Computed values

According to PET-OMat-S (machine-learned potential), ordered Al₀.₅In₀.₅ [R3̄m] (remark: doubtful: it relaxed to a cell whose proportions differ from the given one's by over 8%) has a bulk elastic modulus of 46 GPa. According to MACE-MPA-0 (machine-learned potential), ScLuO3 [R-3c] has a bulk elastic modulus of 136 GPa. At the SevenNet-0 (machine-learned potential) level, CuNi₃Al₄ [P4/mmm] shows a bulk elastic modulus of 141 GPa. According to PET-OMAD-S (machine-learned potential), Y₂GaAl₂N₅ [R3m] has a bulk elastic modulus of 142 GPa. At the DFT (r2SCAN) level, AuCu3-type YIn₃ [Pm3̄m] shows a bulk elastic modulus of 60 GPa. According to DFT (PBE), fcc La [Fm-3m] has a bulk elastic modulus of 25 GPa. When La (Fm-3m) is measured, the bulk modulus is 23.1 GPa (fcc). According to GFN1-xTB (tight binding), TaW2MoS8 [Pmm2] has a bulk elastic modulus of 61 GPa. According to DFT (PBEsol), HfGeSi4N8 [F-43m] has a bulk elastic modulus of 264 GPa. At the DFT (PBEsol) level, B2 CuZn shows a bulk elastic modulus of 138 GPa. In experiments on CuZn (Pm-3m), the bulk modulus is 116.1 GPa (298 K, adiabatic, from single-crystal elastic constants, ultrasonic). At the SevenNet-0 (machine-learned potential) level, YAlO₃ [Imma] shows a bulk elastic modulus of 182 GPa. In the lab, YAlO3 (GdFeO3-type perovskite, Pnma) shows a bulk modulus of 192 GPa (isothermal, from high-pressure compression). At the SevenNet-l3i5 (machine-learned potential) level, Hf4TiCN4 [R3m] shows a bulk elastic modulus of 255 GPa. According to CHGNet 0.3.0 (machine-learned potential), B2 AlRh has a bulk elastic modulus of 147 GPa.